First-principles data

Within HISS, MoWFe2Pt4 (P4/mmm) (2 + 2 superlattice) is found to have a density of states within about 0.4 eV of the Fermi level of 0.319 states/eV per atom, a spin polarisation near the Fermi level of -6.56 % and a largest spin moment on one atom of 3.427 μB.

Within MS2, hexagonal hafnium diboride (remark: doubtful: it includes the strain energy of another functional's geometry) is found to have a formation energy of -1.02 eV per atom. Experimentally, HfB2 (P6/mmm) has a formation enthalpy of -336.6 kJ/mol (hexagonal, 298 K).

Hf<sub>2</sub>Ni<sub>8</sub>AgHg (P-4m2) (1 + 1 superlattice) was studied in HSE, where its volume equals 13.0 Å³ per atom.

Within HSE, Nb<sub>2</sub>Ir<sub>3</sub>Ru<sub>3</sub> (P-3m1) (2 + 2 superlattice) (remark: doubtful: it includes the strain energy of another functional's geometry) is found to have a formation energy of -0.50 eV per atom.

Ti<sub>2</sub>AgAu (Pmm2) (1 + 1 superlattice) was studied in MS2, where its density of states within about 0.4 eV of the Fermi level equals 0.797 states/eV per atom, its spin polarisation near the Fermi level equals 15.93 % and its largest spin moment on one atom equals 0.968 μB.

RhSbS (P2<sub>1</sub>3) was studied in DFT-LDA, where its theoretical band gap equals 0.96 eV.

ordered Hf<sub>0.5</sub>Ti<sub>0.5</sub>Ag (Pmm2) (3 + 3 superlattice) was studied in r2SCAN-L, where its theoretical band gap equals 0.00 eV.

Within MGGAC, MoNi<sub>3</sub> (P6<sub>3</sub>/mmc) is found to have a density of states within about 0.4 eV of the Fermi level of 1.026 states/eV per atom.